Simulation summary

Y6TaO12 [No. 148] / HSE06 / mean density of states in a window of roughly ±0.4 eV centred on EF: 0.451 states/eV per atom